Simulation summary

- reaction Ru(EtCp)2* → Ru(cyclo[C(CH2CH3)CCHCHCH])(EtCp)* + H* on Ru(10-15) precovered with 5.9 CO per nm², periodic surface cell of 1.69 square nanometres: harmonic transition-state theory on rev-vdW-DF2 (remark: this method missed its lab check on clean surfaces' barriers; the barrier may be too low, as DFT didn't follow the whole path; any barrier to entering the layer is left out; may be too fast, as any rise to the separated fragments isn't counted) log₁₀ of the reaction probability per gas-surface collision at 300 °C, without blocking by the layer 0.0
- dissociation of adsorbed N2H4 into adsorbed NH2NH and H on Mo(110) at an EtCp precoverage of 2.3 nm⁻², periodic surface cell of 1.75 square nanometres: harmonic transition-state theory on RPBE//rev-vdW-DF2 (remark: any barrier to entering the layer is left out) log₁₀ of the reaction probability per gas-surface collision at 300 °C, without blocking by the layer -11.0
- reaction Ir(C2H4)2(Cp)* → Ir(C2H4)(Cp)* + C2H4* on Ir(111) precovered with 5.6 CO per nm², periodic surface cell of 1.61 square nanometres: harmonic transition-state theory on RPBE//rev-vdW-DF2 (remark: DFT didn't follow the whole path; may be too fast, as any rise to the separated fragments isn't counted) log₁₀ of the reaction probability per gas-surface collision at 300 °C, without blocking by the layer -36.9
- the reaction HCHO* → HCO* + H* on Rh(111) precovered with 1.3 hfac per nm², 1.57 nm² cell, hfac: hexafluoroacetylacetonate: harmonic transition-state theory on r2SCAN+rVV10//rev-vdW-DF2 (remark: the same calculation in rev-vdW-DF2 missed its lab check on clean surfaces' barriers; any barrier to entering the layer is left out; the slab's lower magnetic state isn't used) log₁₀ of the reaction probability per gas-surface collision at 300 °C, without blocking by the layer 0.0